DFT results

We ran r2SCAN meta-GGA on an extra Rh atom in borophosphosilicate glass with three B and two P to 14 Si (charge 0, mean over cells' lowest sites) (remark: the glass is a bond-switching model) and found that its Bader partial charge of rhodium is 0.31 e and its total magnetisation is 1 Bohr magnetons.
When interstitial Rh in amorphous ZrO2 (charge state +1, averaged over the lowest-energy site in each cell) is calculated with r2SCAN meta-GGA (remark: a learned potential made the glass), the Bader partial charge of rhodium is 0.57 e and the total magnetisation is 0.0 Bohr magnetons.
We ran r²SCAN on r²SCAN+rVV10 geometries on a surface Rh atom (bonded to 9 Rh, and to C of the adsorbate; 0.1 Å above the adsorbate-free surface's top heavy atom) beside reacted RuCp2 (split into C5H5Ru (on Rh) and C5H5 (on Rh)) on adsorbate-free Rh(111) (1.01 nm⁻² coverage) (remark: other products may be lower) and found that its ground-state Bader charge of Rh is 0.07 e and its Rh Bader charge (core-hole state, incl. hole charge) is -0.07 e.
When Rh migration by the vacancy mechanism in Ag (Fm-3m) (on Ag's site, paired with a vacancy of Ag) is calculated with r2SCAN meta-GGA, the QTAIM charge of Rh in the ground-state configuration is -0.24 e, the Rh magnetic moment in the lowest-energy configuration is 0 Bohr magnetons, the relaxation volume in the lowest-energy state is -10.1 Å^3 and the shortest Rh-Ag distance in the lowest-energy state is 2.86 Å.